Formula  Space group  System  Theory  Remark  Result
ordered Hf0.5Zr0.5O2  No. 7  Si-vacancy pair (Si(Hf)–V(O)), O site, CN = 2 Hf + 1 Zr, ⟨d⟩ = 2.11 Å, M = 1 μB (q = -1) and 0 μB (q = -2)  r2SCAN meta-GGA  it has rearranged away from the named sites; such energies were too low in their lab check  vertical photoionization energy (electron release from charge -2) 1.37 eV
m-hafnium(IV) oxide  -  interstitial W atom (W(i)), total spin moment of 1 μB in the -1 charge state and 0 μB in the -2 charge state  r2SCAN meta-GGA  such energies were too low in their lab check  vertical photoionization energy (electron release from charge -2) 1.02 eV
rutile (titanium(IV) oxide)  -  Ni incorporated on the Ti sublattice (Ni(Ti)), total spin moment of 2 μB in the +2 charge state and 1 μB in the +1 charge state  HISS  the same atoms are lower as another defect; the spin is unsure; one charge is never the lowest (negative U); depends on the cell's size; the host also self-traps holes; such values missed their lab check  vertical photoionization energy (hole release from charge +2) 2.11 eV
cubic Y2O3  Ia-3  interstitial O, net spin 0 μB at charge +2 and 1 μB at charge +1  r2SCAN meta-GGA  one charge would lose its carrier to a band; the host also self-traps holes; such energies were too low in their lab check  vertical photoionization energy (hole release from charge +2) 3.38 eV
monoclinic zirconium(IV) oxide  No. 14  Se incorporated on the O sublattice (Se(O)), O sublattice position coordinated by 3 Zr atoms, mean separation 2.09 Å, total spin magnetization 0 μB (charge state +8), 1 μB (charge state +7)  HISS  it has rearranged away from the named sites; one charge is never the lowest (negative U); an unsure charge correction; the host also self-traps holes; such values missed their lab check  vertical photoionization energy (hole release from charge +8) 4.12 eV